When a CuPdTi₄(131) slab (Cmmm) is calculated with r2SCAN, the surface energy per unit area is 1.9 J/m². When Ir₂Bi₅O₁₂ (C2/m) (compare: mixture) is calculated with LDA against the same mixture relaxed again, the LDA energy relative to the mixture of competing phases is 34 meV/atom. We ran r2SCAN on an InZnGeAs₃(111̄) slab (Cm) and found that its surface energy per unit area is 0.7 J/m². When MgCu₂GeTe₄ (I4̄2m) is calculated with HSE06, the calculated energy band gap is 1.0 eV. We ran r2SCAN on AlTm₂Si₂ (Immm) (remark: 4f levels left out) and found that its calculated energy band gap is 0.0 eV. When the (201) surface of Zr2V2C3 (C2/m) is calculated with r2SCAN, the surface energy per unit area is 2.4 J/m². We ran r2SCAN+rVV10 on the (010) surface of HgZn3Se4 (Pmn21) and found that its surface energy per unit area is 0.4 J/m². When the (213) surface of Ag3VO4 (I-42m) is calculated with r2SCAN (remark: perhaps lowered by a distortion), the surface energy per unit area is 0.4 J/m². When a Mg₂Y Laves phase(112̄0) slab is calculated with r2SCAN, the surface energy per unit area is 1.0 J/m². When In₂Se₂S (I4₁md) is calculated with HSE06, the calculated energy band gap is 2.4 eV. We ran HSE06 on CdAlSbSe (Pca21) and found that its calculated minimum direct band gap is 1.78 eV. We ran r2SCAN on tetragonal yttrium oxyfluoride and found that its net magnetization is 0.0 μB/atom. When anti-Ruddlesden-Popper Bi₂Ba₄O is calculated with r2SCAN+rVV10, the net magnetization is 0.0 μB/atom. When Rh₄Ba₃Ge₁₆ (I4/mmm) is calculated with r2SCAN+rVV10, the elongation of the equilibrium crystal habit is 1, the equilibrium morphology flatness is 1.12, the area fraction of the dominant facet family in the Wulff shape is 21 %, the Wulff-shape surface energy Σγ_hkl A_hkl/ΣA_hkl is 0.98 J/m², the ΔEf (5 nm particle) is -0.271 eV/atom and the Wulff crystal sphericity is 0.96. When Rh₇Ta (P4/mmm) is calculated with r2SCAN, the calculated energy band gap is 0.0 eV. We ran HSE06 on monoclinic indium vanadate (C2/m) and found that its calculated energy band gap is 4.7 eV. When Ti₆N (P3̄1m) is calculated with r2SCAN+rVV10, the enthalpy of formation is -0.6 eV/atom. We ran r2SCAN on Fe₂TmB₂ (I4/mmm) (remark: 4f moments left out) and found that its maximum local moment m_max is 1.85 μ_B, its magnetic polarization J is 0.68 T, its magnitude of the spin polarisation P at the Fermi energy is 31 % and its ferromagnetic stabilization energy relative to the lowest competing magnetic order is 9 meV per magnetic atom. We ran LDA against the same mixture relaxed again on Sn₂Hg₃Sr₃ (Cmcm) (compare: mixture) and found that its LDA energy relative to the mixture of competing phases is 21 meV/atom. When ZrCu (P21/m) is calculated with r2SCAN, the enthalpy of formation is -0.1 eV/atom. We ran r2SCAN+rVV10 on In₂SbTe (P4/mmm) and found that its elongation of the equilibrium crystal habit is 1.02, its equilibrium morphology flatness is 1, its Wulff-shape surface energy Σγ_hkl A_hkl/ΣA_hkl is 0.45 J/m², its ΔEf (5 nm particle) is -0.142 eV/atom, its Wulff crystal sphericity is 0.87 and its area fraction of {001} facets in the Wulff shape is 24.6 %. In the lab, Sb2Se1.5Te1.5 (alloy) shows an optical gap of 0.09 eV (optical properties). We ran HSE06 on Sb₄Te₃Se₃ (Cm) and found that its calculated minimum direct band gap is 0.21 eV and its calculated band gap in the presence of spin-orbit coupling is 0.09 eV. When PdZr₃C (Cmcm) is calculated with r2SCAN, with the LDA for the positron, the bulk positron lifetime is 142 ps. We ran r2SCAN+rVV10 on NbIrTe5 (Cmcm) and found that its net magnetization is 0.0 μB/atom. When a Hf₃GeN₂(101̄0) slab (P6₃/mmc) is calculated with r2SCAN, the DFT-r2SCAN adsorption energy of atomic fluorine is -2.607 eV. We ran r2SCAN on Sr₈Cr₇O₃₂S (P1) and found that its bulk modulus B is 62 GPa. When an argon interstitial in PdNi₂Nb₈Sb₄ (I4̄2m) is calculated with r2SCAN (remark: with the framework broken), the Ar–host binding energy for a single guest atom is -6.45 eV. When cubic double perovskite strontium aluminum tantalate is calculated with r2SCAN, the ρ_calc is 6.74 g cm⁻³, the energy relative to competing phases is -55 meV/atom and the cohesive energy per atom is 6.57 eV/atom. When a Zr₇GeO₁₆(011̄) slab (P1) is calculated with r2SCAN, the surface energy per unit area is 1.3 J/m². We ran r2SCAN on a SnLi₂N₂(0001) slab (P3̄m1) and found that its surface energy per unit area is 0.5 J/m². When Ruddlesden-Popper MnSr₂O₄ is calculated with r2SCAN, the calculated minimum direct band gap is 1.20 eV and the calculated band gap in the presence of spin-orbit coupling is 1.18 eV. When a Co₅Fe₄Ge(310) slab (C2/m) is calculated with r2SCAN, the surface energy per unit area is 2.5 J/m².